When a surface N atom (bonded to 2 Si, and to Hf of the adsorbate; 1.4 Å below the adsorbate-free surface's top heavy atom) beside the adsorbed product of the step N-H* + HfCl4 → N-HfCl3* + HCl on β-Si3N4(0001) (6.0 NH2/nm², 6.0 NH/nm²) (surface concentration Γ = 0.67 nm⁻²) is calculated with PBEsol ΔSCF on r²SCAN+rVV10 geometries (remark: its lab check passed, but had no case like this; the product may have lower forms), the core-level N 1s binding energy (from the vacuum level of the adsorbate-free surface, calibrated to one measured line) is 400.08 eV and the core-level N 1s binding-energy shift (relative to the substrate's own line) is -0.47 eV.
We ran r²SCAN+rVV10 on NiCp2 adsorbed on bare Ru(0001) (0.99 intact molecules per nm²) (remark: this method missed its lab check; partly dissociated, with a bond stretched by over 18%) and found that its adsorption energy (negative if bound) is -3.86 eV.
When tricarbonyl(trimethylenemethane)ruthenium adsorbed on a full inhibitor layer of pivalic acid (bound by tBuCOOH + OH* → C5H9O2* + H2O; 2.8 per nm²), less one molecule per cell, on amorphous SiO2 surface bearing 4.1 OH groups per nm² (10 Pa gas pressure, 1.45 nm² cell) is calculated with transition-state theory on r²SCAN+rVV10 (remark: not checked against measurements; one patch of a glass that a learned potential made; the slab has a lower form; with estimated vibrations), the log10 of the equilibrium fractional coverage by the intact molecule, ignoring reactions (250 °C) is -7.6.
We ran r²SCAN+rVV10 on HNMe2 adsorbed on Si0.5Ge0.5(100)-(2×1), with one Cl on each dimer atom (0.82 intact molecules per nm²) (remark: not checked against measurements; one random arrangement of the alloy; a bond of the surface opens) and found that its adsorption energy (negative if bound) is -0.59 eV.
When an oxygen monovacancy complexed with an oxygen monovacancy in Hf1 O2 (Pca2_1) (lowest-energy configuration for each charge state) is calculated with DD-r²SCAN (remark: the pair may not be bound; a doubtful electronic state; not checked against measurements), the lowest principal value of the elastic dipole (positive if it expands the crystal) (charge +2, Fermi level at the valence band top) is -2.9 eV, the middle principal value of the elastic dipole (positive if it expands the crystal) (charge +2, Fermi level at the valence band top) is -1.5 eV and the highest principal value of the elastic dipole (positive if it expands the crystal) (charge +2, Fermi level at the valence band top) is 1.2 eV.
We ran B2GP-PLYP-D3(BJ)//ωB97X-D3(BJ) on electron-impact ion-pair formation from gas-phase MoCl(OH) yielding MoCl⁺ and OH⁻ (remark: not checked against measurements) and found that its thermochemical threshold energy at 0 K is 10.38 eV.
We ran HSE06 on r²SCAN geometries on an In atom (bonded to 5 O; to 6 O without the defect; 2.53 Å from the defect) at an O vacancy (charge 0; the missing O was bonded to 1 In, 1 Ga and 2 Zn; nearest metals Ga at 1.6 Å, Zn at 1.9 Å, Zn at 2.5 Å, In at 2.5 Å and Ga at 3.5 Å) in amorphous InGaZnO4 generated with a cooling rate of 3 K/ps (remark: such values missed their lab check, which had only other elements; a learned potential made the glass) and found that its quadrupole coupling C_Q of ¹¹⁵In is -469 MHz.
When initially bare Al(111), after adsorbing 10.9 S per nm² (0.83 nm² cell) is calculated with r²SCAN+rVV10 (remark: a rebuilt layer, which a real surface needn't reach), the mean Bader charge after the modification (surface Al bonded to 1 S of the added atoms) is 0.63 e, the mean length of the intact back bonds to Al before the modification (surface Al bonded to 1 S of the added atoms) is 2.830 Å and the mean length of the intact back bonds to Al after the modification (surface Al bonded to 1 S of the added atoms) is 2.893 Å.